Computed values

| compound | space group | theory | remark | calculated band gap [eV] |
|---|---|---|---|---|
| rhombohedral ordered Hg0.8Zn0.2Te | R3m, rhombohedral | HSE | - | 0.2 |
| monoclinic cesium protactinium neptunium sulfide Cs3PaNp2S6 | C2/m, monoclinic | HSE | - | 0.0 |
| CaMgCu | Cmcm | r²SCAN | - | 0.0 |
| rhombohedral Sr-Rh-Bi compound Sr12RhBi6 | R-3, rhombohedral | r2SCAN+rVV10 | - | 0.0 |
| monoclinic Ba-Au-In compound Ba3AuIn3 | C2/m, monoclinic | r²SCAN | - | 0.0 |
| K2PaV2O7 | C2/m | r2SCAN+U | - | 0.3 |
| triclinic lanthanum zinc chromium oxide La2ZnCrO6 | P-1, triclinic | HSE | - | 2.5 |
| Ho2CoGe2 | C2/m | r²SCAN | 4f levels left out | 0.0 |
| Rb2CuIrCl6 | P-3m1 | HSE | - | 2.5 |
| monoclinic CaGe2NbO7 | C2, monoclinic | HSE | - | 2.2 |
| monoclinic La3PTe2 | C2/m, monoclinic | HSE | - | 0.0 |
| triclinic indium titanium selenide In2Ti3Se6 | P-1, triclinic | HSE | - | 0.1 |
| monoclinic bismuth indium selenide BiInSe2 | C2/m, monoclinic | HSE | - | 0.0 |
| monoclinic sodium cerium hafnium telluride Na2CeHfTe4 | P2/m, monoclinic | HSE | - | 0.0 |
| orthorhombic cesium lithium bromide CsLi2Br3 | Pbcn, orthorhombic | HSE | - | 5.8 |
| Na5ReO6 | C2/m | HSE | - | 3.7 |
| Li3PmBi2S6 | C2/m | r²SCAN | 4f levels left out | 2.4 |
| tetragonal cesium silver hydride CsAgH2 | I-42d, tetragonal | r²SCAN | - | 2.7 |
| monoclinic Na4SrGe2Se6 | C2, monoclinic | HSE | - | 3.1 |
| BaSrMgS3 | Pnma | HSE | - | 3.3 |
| tetragonal cobalt silicide Co4Si | I4/m, tetragonal | r²SCAN | - | 0.0 |
| monoclinic TlH4Cl | C2/m, monoclinic | HSE | - | 3.8 |
| orthorhombic barium gold germanide Ba5Au2Ge2 | Cmce, orthorhombic | HSE | - | 0.0 |
| tetragonal barium strontium bismuth oxide Ba2Sr2Bi2O | I4/mmm, tetragonal | HSE | - | 1.0 |